First-principles data

Q: What does RPBE//r²SCAN+rVV10 give for the reaction HBr(g) → Br(surface) + 1/2 H2(g) on Cu(110) surface carrying 5.6 adsorbed bromine atoms per nm², with no termination before adsorption (0.72 nm² cell) (remark: r2SCAN+rVV10 missed its lab check)?
A: The cumulative average reaction energy up to this coverage, starting from zero is -1.14 eV.